- Ru₁₀Ta₁₉Sr (P4/mmm): r2SCAN ΔH_f -0.26 eV atom⁻¹
- ZrAgZn (P63/mmc): r2SCAN ΔH_f -0.19 eV atom⁻¹
- SrCa2AlO4F (I4/mcm): r2SCAN ΔH_f -3.44 eV atom⁻¹
- Ga₄LaGe₂ (C2): r2SCAN ΔH_f -0.32 eV atom⁻¹
- Ti6Pt7Ge7 (R3): r2SCAN ΔH_f -0.80 eV atom⁻¹
- Ca3GeSe3S (P21): r2SCAN+rVV10 ΔH_f -1.82 eV atom⁻¹
- IrSnTe (P2₁/c): r2SCAN+rVV10 ΔH_f -0.40 eV atom⁻¹
- Ra₃Ge₂Po₆ (R3̄c): r2SCAN ΔH_f -0.95 eV atom⁻¹
- Be₅Cu (F4̄3m): MS2 ΔH_f -0.07 eV atom⁻¹
- Ti₂O₃F₂ (Cmmm): r2SCAN+rVV10 ΔH_f -3.48 eV atom⁻¹
- V₃BaNaO₉ (P6̄c2): r2SCAN ΔH_f -2.68 eV atom⁻¹
- Ti₂P₃ (P6₃/mmc), spin-restricted: r2SCAN ΔH_f -0.75 eV atom⁻¹
- AlCuBr₄ (Pna2₁): r2SCAN+rVV10 ΔH_f -0.96 eV atom⁻¹
- In3AlF6 (Immm): HSEsol ΔH_f -2.45 eV atom⁻¹
- Mo₃W₃Ge₂Si₁₀ (Cmmm): r2SCAN ΔH_f -0.31 eV atom⁻¹
- HgMgTe₂ (R3̄m): r2SCAN+rVV10 ΔH_f -0.46 eV atom⁻¹
- Li2MgNi (P4mm): r2SCAN ΔH_f 0.03 eV atom⁻¹
- AlZnHgCuTe₄ (I4̄): r2SCAN+rVV10 ΔH_f -0.37 eV atom⁻¹
- CuNa₁₅Si₁₆O₁₆N₁₆ (P1): r2SCAN ΔH_f -1.87 eV atom⁻¹
- Ta₅Ti₁₆LiC₁₄O₉ (P1): r2SCAN ΔH_f -1.69 eV atom⁻¹
- ZnCuAgSiTe₄ (I4̄): HSE06 ΔH_f -0.31 eV atom⁻¹
- ThBe₄N₄ (I4₁/amd): r2SCAN ΔH_f -1.33 eV atom⁻¹
- GaFeNi₂ (P4/mmm): r2SCAN ΔH_f -0.21 eV atom⁻¹
- GaAsO4 (I41md): r2SCAN ΔH_f -1.60 eV atom⁻¹; vs lab value: GaAsO4 (P3121): formation enthalpy = -240.6 kcal/mol, or -1.739 eV/atom (298 K)
- InTlS₂-III: r2SCAN+rVV10 ΔH_f -0.71 eV atom⁻¹
- Ga₂Cu₂Pt₃ (Ibam): r2SCAN ΔH_f -0.43 eV atom⁻¹
- AlCaNaTeO₆ (P2₁): r2SCAN+rVV10 ΔH_f -2.38 eV atom⁻¹
- SnRu (P2₁3): r2SCAN ΔH_f -0.04 eV atom⁻¹
- NiBe3Zn2 (R-3m): r2SCAN ΔH_f -0.19 eV atom⁻¹
- TaSrCs₂O₄F (P4/nmm): r2SCAN ΔH_f -2.85 eV atom⁻¹
- NbAu7 (Fm-3m): r2SCAN ΔH_f 0.12 eV atom⁻¹
- Rh6In3BiS4 (P2/m): HSE06 ΔH_f -0.70 eV atom⁻¹